Computed values

Ir3Pd3Ge2Si (Amm2) by OFR2 -> formation energy -0.30 eV/atom
Zr3SeS5 (R3, rhombohedral), ε_biax = +0.5% in the (0001) plane by r2SCAN+D3(BJ) (remark: without LO-TO splitting) -> highest zone-center phonon 320 cm-1